When Hf replacing Ti (Hf_Ti) in a sheet of TiSe2 (8.33% Hf) is calculated with GFN1-xTB (tight binding), the average DOS within approximately ±0.4 eV of the Fermi level is 0.951 states/eV per atom.
We ran r²SCAN on the (001) monoclinic TaInO4 surface (10.3 Å film) and found that its average nearest-neighbor distance is 1.942 Å, its separation of the film's two opposite outermost atomic planes is 9.504 Å and its closest atom–atom distance is 1.823 Å.